Calculations on Tl₂Cu₂HfSe₄ (C2/m) with DFT (LDA) (remark: doubtful: the gap is so narrow that the bands may be inverted) yield an electron effective mass m* of 0.30 m_e.

Calculations on LaPdCd (P31m) with DFT (r2SCAN) yield a density of states N(E) averaged over approximately EF ± 0.4 eV of 0.685 states/eV per atom.

With LDA (VWN), we obtain for MnSi₂(001) (I4/mmm) (thickness t = 7.3 Å) a density of states N(E) averaged over approximately EF ± 0.2 eV of 0.935 states/eV per atom and a max. atomic spin moment ms of 0.000 μB.

Calculations on the point defect Zn(Ag) in BaCaAg₂As₂ (P-3m1) (Zn doping level: 25%) with DFT (r2SCAN) yield an a-axis length of 4.528 Å, a c-axis lattice parameter of 8.383 Å, a mean dopant-site bond length (CN = 3) of 2.616 Å and a relative change in mean atomic volume of -0.187 %.

With TM, we obtain for a neutral O vacancy in PuO2 (Fm-3m) (24-atom cell, Pu-rich) (remark: doubtful: it includes the strain energy of another functional's geometry) a ΔEf of -0.91 eV.

With SOGGA11-X, we obtain for BaSrTa₂N₂O₄ (Cm) a reflectivity at 589 nm of 16.72 %, a refractive index at 589 nm of 2.384, an extinction coefficient at 589 nm of 0.000, a refractive index at 193 nm of 2.484 and an extinction coefficient at 193 nm of 0.895.

With SevenNet-l3i5 (machine-learned potential), we obtain for GeSiC (Cm) (remark: doubtful: it relaxed to a cell whose proportions differ from the given one's by over 8%) a formation energy of 0.26 eV atom⁻¹.

Calculations on the point defect Li(Ag) (14-fold site) in La₄PdAg₃ (P4/mmm) (1 out of 12) with DFT (r2SCAN) yield an a-axis length of 3.770 Å, a c-axis lattice parameter of 15.20 Å, a mean dopant-site bond length (CN = 14) of 3.502 Å and a relative change in mean atomic volume of 0.238 %.

Calculations on Pt₂In₃ (P-3m1) with r2SCAN+SOC yield a density of states N(E) averaged over approximately EF ± 0.4 eV of 0.230 states/eV per atom.

Calculations on CoAgCu (P2/m) with DFT (r2SCAN) yield a mean atomic volume of 13.4 Å3/atom.

With DFT (r2SCAN), we obtain for La₄PdNi (P4/mcc) a density of states N(E) averaged over approximately EF ± 0.4 eV of 1.066 states/eV per atom.

Calculations on NbW₄Mo(110) (Amm2) (thickness t = 7.8 Å) with PET-OMat-S (machine-learned potential) yield a surface formation energy of 3.27 J/m2.

With DFT-PBEsol, we obtain for the point defect v(Se)⁰ (3-fold site) in LaRh₆Se₈ (R-3) (30-atom simulation cell, with respect to the elemental phases) a ΔEf of 2.01 eV.

Calculations on the point defect Ru(La)⁰ in LaYRu₂Zn (Imm2) (30-atom simulation cell, with respect to the elemental phases) with MACE-MPA-0 (machine-learned potential) yield a ΔEf of 2.70 eV.

With vdW-DF3-opt1, we obtain for YPt₂Ge(11-20) (P6₃/mmc) (thickness t = 10.8 Å) a density of states N(E) averaged over approximately EF ± 0.2 eV of 0.522 states/eV per atom.

With rVV10, we obtain for the point defect P(S) (site 1 of 2) in Ga₈TeSe₅S₂ (P1) (1 out of 4) (remark: doubtful: the moment doesn't fit the electron count, so bands are partly filled on this k-mesh) a net spin magnetization integrated over the cell of 0.548 μB and a max. atomic spin moment ms of 0.062 μB.

With DFT (r2SCAN), we obtain for a neutral Al-on-Ca antisite (12-fold site) in Ca3Ga4Al2 (C2/m) (27-atom cell) a mean outward NN displacement Δr around the defect of 0.010 Å and a max. displacement of host atoms of 0.307 Å.

With DFT-PBEsol, we obtain for RhIn2 (P-62m) a formation energy of -0.28 eV atom⁻¹.

Calculations on the point defect Cr(Mo) in Nb₄MoSi₃ (C2/c) (1 out of 4) with HISS yield a density of states N(E) averaged over approximately EF ± 0.4 eV of 0.424 states/eV per atom.

With vdW-DF, we obtain for LaPd₂Au(001) (Pmma) (thickness t = 6.8 Å) a work function of 3.38 eV.

Calculations on MgGeN₂(110) (I-42d) (thickness t = 10.0 Å) with PET-OMAD-S (machine-learned potential) yield a surface formation energy of 1.83 J/m2.

With DFT (r2SCAN), we obtain for Ti2NbCo3 (Imma) a mean atomic volume of 13.1 Å3/atom.

Calculations on Pb₂SO₄F₂(001) (C2/c) (thickness t = 16.4 Å) with hybrid DFT (HSE06) yield a calculated smallest valence-to-conduction band gap at the same k-point of 5.101 eV.

With SOGGA, we obtain for Pt₂NiAgAl₆ (P3m1) a density of states N(E) averaged over approximately EF ± 0.2 eV of 0.200 states/eV per atom.

Calculations on a neutral Ni-on-Ga antisite in CaNi2Ga (P63/mmc) (32-atom cell, from the pure elements) with SCAN+rVV10 (remark: doubtful: it includes the strain energy of another functional's geometry) yield a ΔEf of 1.56 eV.

With AM05, we obtain for the point defect Sr(Ba) (site 2 of 2) in Ba₃Cu₄P₄ (P-3m1) (1 out of 9) (remark: doubtful: it includes the strain energy of another functional's geometry) a substitution energy of -0.15 eV.

With DFT (r2SCAN), we obtain for a neutral H interstitial in alpha-NbO2 (I41/a) (48-atom cell) a calculated widest band gap in the vicinity of the Fermi level of 0.471 eV and a calculated electronic gap between occupied and empty levels of 0.000 eV. Experimentally, undoped NbO2 (I41/a) has a band gap of 0.88 eV.

Calculations on K₂AgAuS₂(010) (C2/m) (thickness t = 9.5 Å) with DFT-PBEsol yield a calculated bandgap of 2.02 eV.

With BLYP, we obtain for the (100) surface of HfAu5 (C2/m) (17.6 Å film) (remark: doubtful) a density of states N(E) averaged over approximately EF ± 0.2 eV of 0.418 states/eV per atom.

Calculations on the point defect Sr(Bi) (site 3 of 3) in BiTe (P-3m1) (1 out of 18) with HSE06+D3(BJ) (remark: doubtful: a missing or small moment may come from starting with too little spin, or none) yield a net spin magnetization integrated over the cell of 0.000 μB and a max. atomic spin moment ms of 0.000 μB.

Calculations on Al substituting for Zn in BaAuZn2Si (I4mm) (1 in 10) with hybrid DFT (HSE06) yield a density of states N(E) averaged over approximately EF ± 0.4 eV of 0.314 states/eV per atom.

With DFT (r2SCAN), we obtain for the point defect Co(Al) in MnAl (Pm-3m) (1 out of 16) an a-axis length of 3.030 Å, a mean dopant-site bond length (CN = 8) of 2.609 Å and a relative change in mean atomic volume of -0.140 %.